First-principles data

We ran MACE-MPA-0+D3(BJ) (machine-learned potential) on HgBr (mercurous bromide) in I4/mmm, no. 139 (-1.6% [100] uniaxial strain) and found that its energy relative to the unstrained structure is 0.187 meV atom⁻¹ and its σ (uniaxial, tension positive) is -0.120 GPa. When Ba1 Fe2 O6 Pb1 in P4/mmm, no. 123 (-2.4% biaxial (001) strain at constant perpendicular cell length) is calculated with PBE, the net magnetic moment μ is 0.67 Bohr magnetons per atom. When C1 Ti1 V1 in P3m1, no. 156 is calculated with PBEsol, the volume per atom is 11.6 A^3/atom. When Cl1 Cs1 O3 in Pmn21, no. 31 (biaxially strained by +1.5% in the (100) plane) is calculated with PBE, the longest Cl–neighbour distance in the first coordination sphere is 1.512 Å and the strain perpendicular to the (100) plane is -1.084 %. When YTaO4 (yttrium tantalate) in I-4m2, no. 119 (biaxially strained by +2.4% in the (001) plane) is calculated with HSE06@PBE, the calculated energy gap is 4.21 eV. Measurements on unstrained YTaO4 (phase not stated) find an optical gap of 5.0 eV (luminescence excitation spectrum). When Ge1 Pt1 Ti1 in F-43m, no. 216 (cell parameters taken from HfPtGe) is calculated with PBE (remark: without LO-TO splitting), the highest Γ-point phonon frequency is 193 cm⁻¹. We ran PBEsol on GaAlAsSb in P3m1 (remark: doubtful: the gap is so narrow that the bands may be inverted) and found that its direction-averaged hole mass m_h (harmonic mean) is 0.131 m0. When C2 Nb2 Ta1 V1 in Cm, no. 8 (+1.2% [100] uniaxial strain) is calculated with r2SCAN, the volume per atom is 13.3 A^3/atom. When GaAs in P63mc (on the lattice of GaP) is calculated with PBE, the lowest ω_opt(Γ) (< 0 if imaginary) is 45.89 cm⁻¹. We ran PET-OMAD-S+D3(BJ) (machine-learned potential) on Mo2 S1 Se3 in P3m1, no. 156 and found that its volume per atom is 18.0 A^3/atom. We ran PBE on Co3Cu7Sb3 in P63 and found that its formation enthalpy is 0.12 eV atom⁻¹. When RbSO2F (rubidium fluorosulfite) in P21/m, no. 11 (biaxially strained by -1% in the (001) plane) is calculated with PBEsol+D3 (remark: doubtful), the electron effective mass is 1.74 m0. When Be2BiI in P3m1 is calculated with r2SCAN+D3(BJ), the elastic constant C33 is 26.67 GPa, the elastic constant C44 is 6.38 GPa and the ν_VRH is 0.304. When Cd1 Mg3 S6 Zn2 in P3m1, no. 156 is calculated with PBE, the incompressibility is 59 GPa. We ran PBEsol on Al2 As1 P1 in R3m, no. 160 (biaxially strained by -2.4% in the (0001) plane) and found that its lowest ω_opt(Γ) (< 0 if imaginary) is 81.42 cm⁻¹ and its orientationally averaged electronic relative permittivity ε_r,∞ is 8.849. We ran WC on Fe1 Ru1 Se4 in P2/m, no. 10 and found that its volume per atom is 17.5 A^3/atom.